Within GLLB-SC, a sheet of SnPbSSe (+0.75% biaxial strain in its plane) is found to have a calculated direct gap E_g,dir of 2.361 eV. Within DFT (PBEsol), Mg3SeTe2 (I-4m2, #119) (remark: without LO-TO splitting) is found to have a highest optical phonon frequency at Γ of 294 cm⁻¹. ordered Si0.5Ge0.5 (R-3m, #166) was studied in PET-OMat-S (machine-learned potential), where its lowest optical phonon frequency at Γ (imaginary shown as negative) equals 81.56 cm⁻¹. Within PET-OMat-S (machine-learned potential), Si8C3Ge5 (Pm, #6) (at 4 GPa) is found to have a volume per atom of 16.8 Å³ per atom.